| formula | space group | functional | formation enthalpy [eV per atom] |
|---|---|---|---|
| TiS2C2N2Cl2 | P21/c, #14 | r2SCAN+D4 | -0.59 |
| AlLiS2 | P2/m, #10 | r2SCAN | -1.37 |
| Zn2SeCl2 | P-4m2, #115 | r2SCAN+rVV10 | -1.17 |
| Ni2La3Ge2P | R-3m, #166 | r2SCAN | -1.00 |